We ran r²SCAN on CaPd7Ge2 in I4/mmm and found that its bulk modulus is 133 GPa.
When tetragonal Ga5CoDy in P4/mmm is calculated with r²SCAN, the interband ε2 (0.5 eV) is 35, the interband ε2 (0.75 eV) is 33, the interband ε2 (1 eV) is 28, the interband ε2 (1.25 eV) is 25, the interband ε2 (1.5 eV) is 23 and the interband ε2 (2 eV) is 23.
We ran r²SCAN on tetragonal Zn3Au2Ni in P4/mmm and found that its formation energy is -0.22 eV/atom.
We ran r2SCAN+U+rVV10 on CsTi(C2O4)2·5H2O in P21/m and found that its nearest neighbours (H–O) is 0.97 Å, its nearest neighbours (C–O) is 1.24 Å, its nearest neighbours (Ti–O) is 2.07 Å and its nearest neighbours (Cs–O) is 3.07 Å.
We ran r²SCAN on orthorhombic SnPd2U in Pnma and found that its states at Fermi level with spin-orbit coupling is 0.88 per eV per atom.
When orthorhombic Ga3RuSc4 in Pmm2 is calculated with r²SCAN, the nearest neighbours (Ga–Ga) is 2.63 Å, the nearest neighbours (Ru–Ga) is 2.63 Å, the nearest neighbours (Sc–Ru) is 2.67 Å and the nearest neighbours (Sc–Ga) is 2.78 Å.
We ran r2SCAN+rVV10 on Sb4Te3 in R-3m and found that its nearest neighbours (Sb–Sb) is 2.91 Å and its nearest neighbours (Sb–Te) is 3.00 Å.
When Ba8Sn2P in C2/m is calculated with r²SCAN, the electrons per atom (filled shells, P 3p) is 4.9 and the band centre from the Fermi level (filled shells, P 3p) is -2.16 eV.
In experiments on SrCrO4 (P21/c), the refractive index is 2.01. We ran r2SCAN shifted to the HSE06 gap on SrCrO4 in Cmcm and found that its refractive index at 589 nm (along a) is 2.00, its refractive index at 589 nm (along b) is 2.09 and its refractive index at 589 nm (along c) is 2.00.
When monoclinic Cs4Sb2S5 in Cm is calculated with r2SCAN+rVV10, the energy above hull is 23 meV/atom, the cohesive energy is 3.25 eV/atom, the density is 3.68 g/cm³ and the formation energy with spin-orbit coupling is -1.060 eV/atom.
When monoclinic C21H15ClO in Cc is calculated with r2SCAN+rVV10, the electron density of states mass is 4.1 m_e, the effective density of conduction states at 300 K is 2.1e+20 per cm³, the distance to the next conduction band is 0.23 eV, the hole density of states mass is 21 m_e, the effective density of valence states at 300 K is 2.4e+21 per cm³ and the distance to the next valence band is 0.00 eV.
We ran r²SCAN on monoclinic Zn8Ag3 in C2/m and found that its electrons per atom (filled shells, Ag 4d) is 9.8, its band centre from the Fermi level (filled shells, Ag 4d) is -5.82 eV, its electrons per atom (filled shells, Zn 3d) is 10 and its band centre from the Fermi level (filled shells, Zn 3d) is -8.06 eV.
We ran r²SCAN on tetragonal ordered BeTe0.5Se0.5 in I-42d and found that its gap slope with pressure is -28.9 meV/GPa, its theoretical gap slope with log volume is 1.98 eV, its theoretical least direct gap slope with log volume is 1.98 eV and its hydrostatic bulk modulus is 68.4 GPa.
We ran r²SCAN on orthorhombic Fe2Y5Se2 in Cmcm and found that its states at the Fermi level per eV per atom of its element (Y 4d) is 0.60, its states at the Fermi level per eV per atom of its element (Fe 3d) is 0.66 and its states at the Fermi level per eV per atom of its element (Se 4p) is 0.060.
When orthorhombic InMnLaTe3 in Pnma is calculated with r2SCAN+rVV10, the energy above hull is 79 meV/atom, the cohesive energy is 3.97 eV/atom, the density is 5.98 g/cm³ and the formation energy with spin-orbit coupling is -0.988 eV/atom.
When triclinic C28H24N8O10Zn in P-1 is calculated with r2SCAN + SOC, the r2SCAN gap with the coupling is 2.26 eV.
When Ag5ZnAl6 in C2/m is calculated with r²SCAN, the volume is 16.3 Å³/atom.
We ran r²SCAN on rhombohedral CmIrH6 in R-3m and found that its distance to the next valence band of its spin is 0.01 eV.
We ran r2SCAN+U on langasite-type NbFe3Ba3Si2O14 and found that its net magnetic moment is 0.22 μB/atom.
When tetragonal InPd3La2Ge4 in P-4m2 is calculated with r²SCAN, the quadrupole coupling size (In) is 112 MHz and the highest NQR line (In) is 18.6 MHz.
We ran r²SCAN on Y5MgAg4 in P4/mmm and found that its mean Bader charge (Y) is 1.48 e, its mean Bader charge (Mg) is -0.73 e and its mean Bader charge (Ag) is -1.67 e.
We ran r2SCAN+rVV10 on monoclinic YCa2NaBr8 in P2/m and found that its formation energy is -2.14 eV/atom.
When triclinic AuZnF5 in P-1 is calculated with r²SCAN, the theoretical band gap is 2.14 eV.
When monoclinic LaMn4O10B3 in Cm is calculated with HSE, the theoretical least direct gap is 4.05 eV.
When Ni2Cu2Zn7 in Imm2 is calculated with r²SCAN, the mean Bader basin volume (Ni) is 13.1 Å³, the mean Bader basin volume (Cu) is 12.9 Å³ and the mean Bader basin volume (Zn) is 12.7 Å³.
We ran r²SCAN on monoclinic In2RhCa8 in C2/m and found that its mean Bader basin volume (Ca) is 18.6 Å³, its mean Bader basin volume (Rh) is 63.1 Å³ and its mean Bader basin volume (In) is 66.2 Å³.
When YNi4Rh in Cmmm is calculated with r²SCAN, the nearest neighbours (Ni–Ni) is 2.40 Å, the nearest neighbours (Ni–Rh) is 2.51 Å and the nearest neighbours (Y–Ni) is 2.83 Å.
When rhombohedral CrSe2 (chromium diselenide) in R3m is calculated with r2SCAN+rVV10, the field gradient Vzz (Cr) is -4.29 ×10²¹ V/m², the field gradient's asymmetry (Cr) is 0.72, the quadrupole coupling size (Cr) is 15.6 MHz and the highest NQR line (Cr) is 8.43 MHz.
When cubic PdNiTl2Cl6 in Fm-3m is calculated with r2SCAN+U, the energy above hull is 59 meV/atom, the density is 5.54 g/cm³ and the formation energy with spin-orbit coupling is -0.910 eV/atom.
We ran r²SCAN on calcite-type ytterbium orthoborate and found that its largest spin moment within a sphere is 0.93 μB and its best other order less best altermagnet is -0.4 meV per magnetic atom.
We ran r2SCAN+U+rVV10 on orthorhombic NiOCl in Pmmn and found that its nearest neighbours (Ni–O) is 1.93 Å and its nearest neighbours (Ni–Cl) is 2.27 Å.
We ran r²SCAN on Mg5In2Al in I4/mmm and found that its colour CIELAB (L*) is 95, its colour CIELAB (a*) is -1, its colour CIELAB (b*) is 1 and its colour CIELAB (C*) is 1.